Calculated properties

At the r2SCAN+rVV10 level, a top Mn atom (originally bonded to 5 Cl) carrying 2 CF3COO (the surface has 2 Cl fewer) on MnCl2(10-14) (1.58 nm² cell) shows a Mn Bader charge of 1.49 e, a net Bader charge of all ligands of -1.64 e, a distance the Mn atom is displaced outwards of 0.49 angstrom, a shortest Mn–surface bond length of 2.41 angstrom and a remaining surface coordination of the Mn atom, ligands excluded of 3.

At the r2SCAN+rVV10 level, a Mn substitutional on Pb in galena (lead(II) sulfide) shows a QTAIM charge of the Mn atom with the defect in the 0 charge state of 1.25 e.